First-principles data

| crystal | space group | functional | remark | highest zone-center phonon frequency [cm⁻¹] |
|---|---|---|---|---|
| intermetallic Nb2MoRu9 | P-3m1, no. 164 | r²SCAN | without LO-TO splitting | 222 |
| InAsO4 | I4_1/amd, no. 141 | DFT-LDA | without LO-TO splitting | 887 |